Simulation summary

We ran r2SCAN+rVV10 on rhombohedral RaPb2C2O6F2 (R-3m, No. 166) and found that its formation energy from the elements is -2.17 eV/atom.

We ran r2SCAN on tetragonal ZnCoTi6 (I4/mmm, No. 139) and found that its formation energy from the elements is -0.11 eV/atom.

We ran r2SCAN on La3Ag2 (I4/mmm) and found that its formation energy from the elements is -0.21 eV/atom.

We ran r2SCAN on orthorhombic Sn5Pd3Y2 (Cmc21, No. 36) and found that its formation energy from the elements is -0.69 eV/atom.

When cubic Mn4MoHf (F-43m, No. 216) is calculated with r2SCAN, the formation energy from the elements is -0.01 eV/atom.

We ran r2SCAN+U on CeFeW3O12 (P-1) and found that its formation energy from the elements is -2.42 eV/atom.

When Cr2Os3Ir3 (Pm) is calculated with r2SCAN, the formation energy from the elements is -0.10 eV/atom.

We ran r2SCAN on trigonal Rb3TlSe2O8 (P-3m1, No. 164) and found that its formation energy from the elements is -1.37 eV/atom.

When orthorhombic Au2Ag3Ba8 (Cmmm, No. 65) is calculated with r2SCAN, the formation energy from the elements is -0.34 eV/atom.

When TlSb(SO4)2 (P-3) is calculated with r2SCAN, the formation energy from the elements is -1.37 eV/atom.

When orthorhombic VNiNa2F7 (Imma, No. 74) is calculated with r2SCAN+U, the formation energy from the elements is -2.91 eV/atom.

When Zr2Fe5SiB2 (Pm) is calculated with r2SCAN, the formation energy from the elements is -0.30 eV/atom.

When trigonal NpMgYO6 (P-31c, No. 163) is calculated with r2SCAN, the formation energy from the elements is -3.07 eV/atom.

We ran r2SCAN+rVV10 on hexagonal Ga3InSe4 (P63mc, No. 186) and found that its formation energy from the elements is -0.65 eV/atom.

When orthorhombic BiAu2Sb (Pmmn, No. 59) is calculated with r2SCAN+rVV10, the formation energy from the elements is 0.00 eV/atom.

We ran r2SCAN on rhombohedral Al7Au2Sc3 (R-3m, No. 166) and found that its formation energy from the elements is -0.55 eV/atom.

We ran r2SCAN+rVV10 on triclinic AuAg2TlBr6 (P1, No. 1) and found that its formation energy from the elements is -0.39 eV/atom.

When triclinic Mn4P3O12 (P-1, No. 2) is calculated with r2SCAN+U, the formation energy from the elements is -2.37 eV/atom.

When tetragonal AlRu4Zr5 (P4/mmm, No. 123) is calculated with r2SCAN, the formation energy from the elements is -0.63 eV/atom.

We ran r2SCAN on rhombohedral YO3H3 (R-3, No. 148) and found that its formation energy from the elements is -2.09 eV/atom. Experiment gives YO3H3 (P63/m) a formation enthalpy of -1413 kJ/mol, or -2.092 eV/atom (298 K).

We ran r2SCAN+rVV10 on monoclinic NaK2Cs3I6 (C2/m, No. 12) and found that its formation energy from the elements is -1.67 eV/atom.

When tetragonal CuPbSF (P4/nmm, No. 129) is calculated with r2SCAN, the formation energy from the elements is -1.20 eV/atom.

We ran r2SCAN on VFe4Co (P4/mmm) and found that its formation energy from the elements is -0.13 eV/atom.

When monoclinic Sb2O9Te2 (P21/c, No. 14) is calculated with r2SCAN, the formation energy from the elements is -1.27 eV/atom.